With AM05, we obtain for Hf [P6/mmm] a C$_{13}$ of 49.06 GPa, a C$_{33}$ of 258.9 GPa, a C$_{44}$ of 52.67 GPa, a Poisson's ratio from the Hill-averaged bulk and shear moduli of 0.260, a longitudinal sound speed in the polycrystalline material of 3.822 km/s and a polycrystalline transverse sound velocity of 2.176 km/s. Measurements on Hf (P63/mmc) find a longitudinal speed of sound of 3840 m/s (polycrystal). Measurements on Hf (hcp, P63/mmc) find a Poisson's ratio of 0.26 (298 K) and a transverse speed of sound of 2000 m/s, or 2 km/s.
With GGA-PBEsol, we obtain for As1 Ga2 In1 P2 [P3m1] a C$_{13}$ of 37.41 GPa, a C$_{33}$ of 146.6 GPa, a C$_{44}$ of 36.50 GPa, a Poisson's ratio from the Hill-averaged bulk and shear moduli of 0.261, a Vickers hardness (empirical model) of 6.195 GPa and a longitudinal sound speed in the polycrystalline material of 5.155 km/s.